PBE+D3(BJ) run on LiAg2Cd (Fm-3m), (110) surface, 4.6 Å film finished: work function = 3.65 eV